Within DFT (r2SCAN), monoclinic Fe4Pd3Ni (space group C2/m) is found to have a DOS near EF (about ±0.2 eV) of 0.679 states/eV per atom, a near-EF spin polarization of -59.44 % and a largest on-site spin moment of 3.235 Bohr magnetons.
tetragonal Ag3SiTe4 (space group I-42m) was studied in hybrid DFT (HSE06), where its DOS near EF (about ±0.2 eV) equals 0.618 states/eV per atom.
Within DFT-PBEsol, tetragonal SrRhPdP2 (space group I-4m2) is found to have a DOS near EF (about ±0.2 eV) of 0.629 states/eV per atom, an arithmetic mean of the Voigt and Reuss shear moduli of 31.78 GPa, a Hill-averaged Young's modulus of 87.80 GPa, a c11 of 187.6 GPa, a c12 of 70.09 GPa and a c13 of 96.93 GPa.
The (0001) facet of D019 Ti3Sn (7.0 Å thick film) was studied in DFT (r2SCAN), where its DOS near EF (about ±0.2 eV) equals 1.666 states/eV per atom.
Within BLYP, the (10-11) facet of rhombohedral Ir3Cu2 (space group R-3m) (4.6 Å thick film) (remark: doubtful: the cells may differ in a second way, such as a distortion that only some of them made, so their differences needn't come from the stated change) is found to have a DOS near EF (about ±0.2 eV) of 1.377 states/eV per atom.
The (10-10) facet of hexagonal Be2Re (space group P6_3/mmc) (3.8 Å thick film) was studied in DFT-PBEsol, where its DOS near EF (about ±0.2 eV) equals 0.602 states/eV per atom.
The (100) facet of monoclinic MnFe2Pt8 (space group C2/m) (13.3 Å thick film) was studied in r2SCAN+rVV10, where its DOS near EF (about ±0.2 eV) equals 0.719 states/eV per atom, its near-EF spin polarization equals -27.16 % and its largest on-site spin moment equals 4.134 Bohr magnetons.
The (001) facet of monoclinic Ca3Pd2As4 (space group C2/m) (16.1 Å thick film) was studied in HSE12s+SOC, where its DOS near EF (about ±0.2 eV) equals 0.447 states/eV per atom.
Within HISS, the (110) surface of TaNbMoMn (space group P4mm) (11.0 Å film) (remark: doubtful: the cells may be in different spin or electronic states, so their differences needn't come from the stated change) is found to have a DOS near EF (about ±0.2 eV) of 0.589 states/eV per atom.
Within hybrid DFT (HSE06), a (100)-oriented film of LaPdAuGe2 (film thickness ~9 Å, plane indexed on the ordered lattice) is found to have a DOS near EF (about ±0.2 eV) of 0.520 states/eV per atom.
Within DFT (r2SCAN), trigonal WAlN2 (space group P3m1) is found to have a DOS near EF (about ±0.2 eV) of 0.232 states/eV per atom.
Within DFT (LDA), the (001) facet of tetragonal Ba2InO4 (space group I4/mmm) (13.1 Å thick film) is found to have a DOS near EF (about ±0.2 eV) of 1.288 states/eV per atom.